When W(CO)6/m-HfO2(001) (clean surface) (coverage 0.95 per nm², intact) is calculated with r2SCAN+rVV10 (remark: the surface is metastable, as it has a lower form; a bond of the surface opens), the deformation energy of the surface is 4.26 eV, the deformation energy of the adsorbate is 3.46 eV, the interaction energy of the deformed adsorbate and surface is -10.05 eV and the nonlocal dispersion term of the adsorption energy is -0.59 eV.
We ran r2SCAN+rVV10 on iPrOH adsorbed on Si(111), with one CH3 on each top Si atom (coverage 0.87 per nm², intact) and found that its deformation energy of the surface is 0.01 eV, its deformation energy of the adsorbate is 0.00 eV, its interaction energy of the deformed adsorbate and surface is -0.29 eV and its nonlocal dispersion term of the adsorption energy is -0.18 eV.
When H2 adsorbed on bare hexagonal La2O3(0001) (coverage 0.83 per nm², intact) is calculated with r2SCAN+rVV10, the deformation energy of the surface is 0.00 eV, the deformation energy of the adsorbate is 0.00 eV, the interaction energy of the deformed adsorbate and surface is -0.11 eV, the nonlocal dispersion term of the adsorption energy is -0.04 eV, the zero-point energy change on adsorption is 0.07 eV and the highest harmonic wavenumber of the adsorbate is 4324 cm-1.
We ran r2SCAN+rVV10 on MeOH adsorbed on fluorinated monoclinic ZrO2(001), with 7.5 bridging F per nm² (coverage 0.93 per nm², intact) and found that its deformation energy of the surface is 0.25 eV, its deformation energy of the adsorbate is 0.03 eV, its interaction energy of the deformed adsorbate and surface is -1.71 eV, its nonlocal dispersion term of the adsorption energy is -0.22 eV, its zero-point energy change on adsorption is 0.08 eV and its highest harmonic wavenumber of the adsorbate is 3481 cm-1.
When hexafluorobutadiene adsorbed on Ge(100)-(2×1), with one Cl on each dimer atom (coverage 0.78 per nm², intact) is calculated with r2SCAN+rVV10, the deformation energy of the surface is 0.00 eV, the deformation energy of the adsorbate is 0.00 eV, the interaction energy of the deformed adsorbate and surface is -0.34 eV and the nonlocal dispersion term of the adsorption energy is -0.23 eV.
We ran r2SCAN+rVV10 on SiMe4 adsorbed on a free monolayer of WS2 (coverage 0.72 per nm², intact) and found that its deformation energy of the surface is 0.00 eV, its deformation energy of the adsorbate is 0.00 eV, its interaction energy of the deformed adsorbate and surface is -0.34 eV and its nonlocal dispersion term of the adsorption energy is -0.28 eV.
We ran r2SCAN+rVV10 on SiHCl3 adsorbed on hydroxylated β-Ga2O3(010), with 5.8 terminal OH and 5.8 bridging OH per nm² (coverage 0.73 per nm², intact) (remark: at best metastable, as a reacted form is lower in r2SCAN+rVV10; a bond of the surface opens) and found that its deformation energy of the surface is 3.66 eV, its deformation energy of the adsorbate is 4.32 eV, its interaction energy of the deformed adsorbate and surface is -9.46 eV, its nonlocal dispersion term of the adsorption energy is -0.54 eV, its zero-point energy change on adsorption is 0.05 eV and its highest harmonic wavenumber of the adsorbate is 1852 cm-1.
When MoO2Cl2 at the H-terminated 4H-SiC(000-1) surface, one H atom per topmost C (coverage 1.02 per nm², intact) is calculated with r2SCAN+rVV10 (remark: the gap nearly closes, so it's sensitive to the cell and method), the deformation energy of the surface is 0.00 eV, the deformation energy of the adsorbate is 0.00 eV, the interaction energy of the deformed adsorbate and surface is -0.37 eV, the nonlocal dispersion term of the adsorption energy is -0.27 eV, the zero-point energy change on adsorption is 0.00 eV and the highest harmonic wavenumber of the adsorbate is 1022 cm-1.
We ran r2SCAN+rVV10 on SiMe2(NMe2)2 adsorbed on fluorinated rutile TiO2(110), with 5.2 terminal F and 5.2 bridging F per nm² (coverage 0.87 per nm², intact) (remark: the gap nearly closes, so it's sensitive to the cell and method; the surface is metastable, as it has a lower form) and found that its deformation energy of the surface is 0.34 eV, its deformation energy of the adsorbate is 0.21 eV, its interaction energy of the deformed adsorbate and surface is -1.81 eV and its nonlocal dispersion term of the adsorption energy is -0.50 eV.
When EtOH adsorbed on β-Si3N4(0001) with 6.0 Cl and 6.0 NH per nm² (coverage 0.67 per nm², intact) is calculated with r2SCAN+rVV10 (remark: at best metastable, as a reacted form is lower in r2SCAN+rVV10), the deformation energy of the surface is 0.01 eV, the deformation energy of the adsorbate is 0.00 eV, the interaction energy of the deformed adsorbate and surface is -0.29 eV and the nonlocal dispersion term of the adsorption energy is -0.16 eV.
When RuCp2 adsorbed on a free monolayer of MoSe2 (coverage 0.66 per nm², intact) is calculated with r2SCAN+rVV10, the deformation energy of the surface is 0.00 eV, the deformation energy of the adsorbate is 0.00 eV, the interaction energy of the deformed adsorbate and surface is -0.47 eV and the nonlocal dispersion term of the adsorption energy is -0.39 eV.
We ran r2SCAN+rVV10 on WF6 adsorbed on GaN(10-10), with one F on each top Ga and one H on each top N (coverage 1.01 per nm², intact) and found that its deformation energy of the surface is 0.01 eV, its deformation energy of the adsorbate is 0.03 eV, its interaction energy of the deformed adsorbate and surface is -0.54 eV and its nonlocal dispersion term of the adsorption energy is -0.27 eV.
When HBr adsorbed on AlN(10-10), with one F on each top Al and one H on each top N (coverage 1.08 per nm², intact) is calculated with r2SCAN+rVV10, the deformation energy of the surface is 0.02 eV, the deformation energy of the adsorbate is 0.00 eV, the interaction energy of the deformed adsorbate and surface is -0.46 eV, the nonlocal dispersion term of the adsorption energy is -0.15 eV, the zero-point energy change on adsorption is 0.04 eV and the highest harmonic wavenumber of the adsorbate is 2578 cm-1.
We ran r2SCAN+rVV10 on Hf(NEtMe)4 adsorbed on bare Ta(110) (coverage 0.81 per nm², intact) and found that its deformation energy of the surface is 0.77 eV, its deformation energy of the adsorbate is 1.87 eV, its interaction energy of the deformed adsorbate and surface is -6.02 eV and its nonlocal dispersion term of the adsorption energy is -1.46 eV.
We ran r2SCAN+rVV10 on SiH2(NEt2)2 adsorbed on bare wurtzite ZnO(10-10) (coverage 0.54 per nm², intact) (remark: partly dissociated, with a bond stretched by over 18%) and found that its deformation energy of the surface is 1.43 eV, its deformation energy of the adsorbate is 4.48 eV, its interaction energy of the deformed adsorbate and surface is -8.96 eV and its nonlocal dispersion term of the adsorption energy is -0.87 eV.
We ran r2SCAN+rVV10 on Hf(MeCp)2Me(OMe) adsorbed on bare β-Mo2N(001) (coverage 0.69 per nm², intact) (remark: partly dissociated, with a bond stretched by over 18%; the surface is metastable, as it has a lower form) and found that its deformation energy of the surface is 1.02 eV, its deformation energy of the adsorbate is 6.40 eV and its interaction energy of the deformed adsorbate and surface is -10.44 eV.